ion-pair production in the gas phase (e + HOF → OH⁺ + F⁻ + e) by PBE0-D3(BJ)//ωB97X-D3(BJ) (remark: not checked against measurements) -> thermochemical reaction threshold ΔE(0 K) 11.68 eV
amorphous SiO2 with 4.1 OH per nm², reaction O-H* + Mo(NMe2)4 → O-Mo(NMe2)3* + HNMe2 (Mo(NMe2)4 = tetrakis(dimethylamido)molybdenum) at a full inhibitor layer of (dimethylamino)trimethylsilane (bound by SiMe3(NMe2) + H* → SiC3H9* + C2H7N; 2.8 per nm²), less one molecule per cell,, 1.45 nm² cell, gas at 10 Pa by transition-state theory on r2SCAN+rVV10 (remark: not checked against measurements; its electronic state is in doubt; one patch of a glass that a learned potential made; the slab has a lower form; with estimated vibrations) -> kB T² d ln k_des/dT for the gaseous product at 250 °C 0.65 eV, log10 of the pre-exponential factor for product desorption in s⁻¹ at 250 °C 18.9, 250 °C desorption rate constant of the gaseous product, as log10(k/s⁻¹) 12.7
Ir(111) bearing 1.0 terrace F per nm², etch step *IrF3 + *F → IrF4(g) (the Ir is an adatom, and takes F from the terrace), surface unit cell of 1.02 nm² by rev-vdW-DF2//r2SCAN+rVV10 (remark: not checked against measurements; the open-shell product is less sure) -> net reaction energy after product desorption 2.96 eV, product desorption energy 2.41 eV, E_des of the product from its lowest-energy adsorbed state found 2.43 eV
gas-phase dissociative ionization e⁻ + Al(OMe)2 → Al(OMe)⁺ + OCH3 + 2 e⁻ by r2SCAN-D4//ωB97X-D3(BJ) (remark: not checked against measurements) -> thermochemical reaction threshold ΔE(0 K) 11.29 eV
low-density amorphous structure of InGaZnO4 at 4.75 grams per cubic centimetre, Zn atom (neighbours O at 1.90, 1.91 and 1.97 Å; H at 1.78 Å; nearest metal Zn at 2.78 Å; 1.78 Å from the defect) at an O vacancy holding one H (charge +1; as H on metal; the missing O was bonded to 1 In and 3 Zn; nearest metals Zn at 1.9 Å, In at 1.9 Å, Zn at 2.0 Å, Zn at 3.1 Å and Zn at 3.2 Å) by HSE06 on r2SCAN geometries (remark: such values missed their lab check; a learned potential made the glass) -> ⁶⁷Zn quadrupole coupling constant (C_Q) 25.9 MHz, EFG asymmetry parameter η 0.49
a free-standing (11-20) film of 8 cation layers cut from wurtzite (P63mc) GaN, bare by r2SCAN+rVV10 (remark: not checked against measurements) -> cation layer 1–2 spacing (surface layer = 1, avg. of both sides) 1.336 Å, cation layer 2–3 spacing (surface layer = 1, avg. of both sides) 1.657 Å, cation layer 3–4 spacing (surface layer = 1, avg. of both sides) 1.571 Å, cation layer 4–5 spacing (surface layer = 1, avg. of both sides) 1.604 Å
amorphous phase of In-Ga-Zn-O with 2:3:1 cation stoichiometry, O atom (bonded to 1 In, 1 Ga and 1 Zn at 1.83 to 2.12 Å), defect-free quenched configuration #2 by r2SCAN with semicore states (remark: such values missed their lab check; a learned potential made the glass) -> C_Q (e²qQ/h) of ¹⁷O 4.73 MHz
bixbyite In2O3 (space group Ia-3), vacancy of In, charge -2, spin 1/2, on the In site with 6 O at a mean 2.19 Å, about C1 symmetry, nucleus: In with 6 O at 2.11 to 2.24 Å, 2.23 Å from the atom with the most spin by HSE06 (remark: this charge is never the stable one; the isotropic part lacks core polarization) -> indium-115 isotropic HFC constant -142 MHz, axial component of the ¹¹⁵In hyperfine tensor, (A∥ − a_iso)/2 0.58 MHz
H in-diffusion at Si-terminated IrSi(011), axes b < a < c, 1.3 H atoms/nm², from its most stable site on the surface to that up to 2.15 Å deep by RPBE on rescaled rev-vdW-DF2 geometries (remark: not checked against measurements) -> overall electronic energy barrier (w/o ZPVE) 1.37 eV
fragmentation CH3NCH(a) → CH3N(a) + CH(a) on (210)-oriented TiSi with silicon termination (axis convention b < c < a) by r2SCAN+rVV10//rev-vdW-DF2 (remark: not checked against measurements) -> reaction energy with each species adsorbed separately -0.94 eV
β-Si3N4, vacancy–Ge complex (V_N–Ge_Si), charge 0, spin 1/2, on the N site with 3 Si at a mean 1.73 Å, about Cs symmetry, nucleus: N with 2 Si at 1.72 Å and 1 Ge at 1.95 Å, 3.02 Å from the atom with the most spin by HSE06 -> net p-electron spin within the atom's projector augmented-wave sphere 0.024 electrons
a-TiO2 with a surface OH coverage of 4.1 per nm², reaction O-[C3H9Si]* + Ru(EtCp)2 → O-Ru(EtCp)* + [C3H9Si]EtCp (Ru(EtCp)2 = bis(ethylcyclopentadienyl)ruthenium) at a full inhibitor layer of (dimethylamino)trimethylsilane (bound by SiMe3(NMe2) + H* → SiC3H9* + C2H7N; 3.4 per nm²), A = 1.46 nm², P = 10 Pa by transition-state theory on optB88-vdW//r2SCAN+rVV10 (remark: not checked against measurements; one patch of a glass that a learned potential made; with estimated vibrations) -> kB T² d ln k_des/dT for the gaseous product at 250 °C 1.13 eV, 250 °C desorption rate constant of the gaseous product, as log10(k/s⁻¹) 7.2
bilayer of PtSSe (S-Pt-Se from the bottom) on H-MoTe2 midway between AbA BcA and AbA CaB stacking, stacking listed bottom to top, anions in uppercase, layers strained to a common in-plane lattice constant by HSE06-D3(BJ) on r2SCAN+rVV10 geometries (remark: not checked against measurements) -> Δφ (electrostatic potential in vacuum, above minus below) 539.1 mV
the reaction Ti(N(CH3)2)(Cp)* → Ti(N(CH3)2)* + (Cp)* on Si-terminated C49-TiSi2(021) (axes a < c < b) by r2SCAN+rVV10//rev-vdW-DF2 (remark: the same calculation in rev-vdW-DF2 missed its lab check) -> Ea from the adsorbed reactant 1.64 eV
gaseous Sc(NH2), name: amidoscandium by ωB97X-D3(BJ) -> ω_1 (harmonic, 6 modes in ascending order) 374 cm-1, ω_2 (harmonic, 6 modes in ascending order) 448 cm-1, ω_3 (harmonic, 6 modes in ascending order) 653 cm-1, ω_4 (harmonic, 6 modes in ascending order) 1526 cm-1, ω_5 (harmonic, 6 modes in ascending order) 3546 cm-1, ω_6 (harmonic, 6 modes in ascending order) 3638 cm-1
gas-phase ion-pair formation e⁻ + Si(OH)(OMe)3 → Si(OH)(OMe)2⁺ + OCH3⁻ + e⁻ by ωB97M-V//ωB97X-D3(BJ) (remark: not checked against measurements) -> thermochemical reaction threshold ΔE(0 K) 10.02 eV